First-principles data

## NiB [Cmcm], (001) biaxial strain, ε = +1%
DFT-PBEsol results
distance from Ni to its farthest first-shell neighbor: 2.157 Å
perpendicular strain ε_⊥ along the (001) normal: -0.944 %